Computed values

DFT-r2SCAN run on orthorhombic Al5Mn2 (Cmcm, no. 63) (remark: the magnetic order is undecided) finished: largest atomic moment = 3.37 μB, magnetisation = 0.04 T, size of the spin polarisation at Fermi level = 18 %, lead of parallel spins over the best other order = -4 meV per magnetic atom
HSEsol run on tetragonal MgLaKTeO6 (I-4, no. 82) finished: formation energy = -2.32 eV per atom
DFT-r2SCAN run on cubic Pd6YKSe8 (Pm-3, no. 200) finished: bulk modulus = 82 GPa
DFT-r2SCAN run on hexagonal InBO3 (P63/m, no. 176) finished: density = 5.41 g/cm³, cohesive energy = 5.65 eV/atom
DFT-r2SCAN run on CuSCN (P63mc) finished: shear modulus = 16 GPa, Young's modulus = 45 GPa
DFT-r2SCAN run on tetragonal ordered Ba0.5Sr1.5GaNbO6 (P42/mcm, no. 132) finished: net magnetic moment = 0.00 μB per atom
DFT-r2SCAN run on (101) orthorhombic NiTh surface (Cmcm, no. 63) finished: surface energy = 1.14 J/m²
DFT-r2SCAN run on orthorhombic PtBaAs2 (Cmcm, no. 63), V_Ba× defect, Ba-rich finished: formation energy = 4.37 eV
DFT-HSE06 run on NaCd2AlO4 (Pmn21) finished: theoretical band gap = 2.96 eV
r²SCAN+rVV10 run on cubic Sc4Ge3 (I-43d, no. 220) finished: net magnetic moment = 0.00 μB per atom
r²SCAN+U, scaled to measurement run on TlMgF3 (R-3m) finished: energy of Mn²⁺'s emission from r2SCAN+U = 2.16 eV
DFT-r2SCAN run on rhombohedral ScBiO3 (R3c, no. 161) finished: density = 7.27 g/cm³, cohesive energy = 5.51 eV/atom
r²SCAN+rVV10 run on monoclinic SbO2F (P21/c, no. 14) finished: formation energy = -1.79 eV per atom
r²SCAN+rVV10 run on (103) tetragonal CdAg2GeS4 surface (I-4, no. 82) finished: surface energy = 0.61 J/m²
r²SCAN+rVV10 run on monoclinic ReVCr22O72 (Cm, no. 8) finished: formation energy = -1.67 eV per atom
HSE06+D3 run on monoclinic CuBSe2 (P21/c, no. 14) finished: theoretical least direct gap = 1.58 eV, theoretical band gap with spin-orbit coupling = 1.24 eV, density = 5.47 g/cm³, energy above competing phases = 162 meV/atom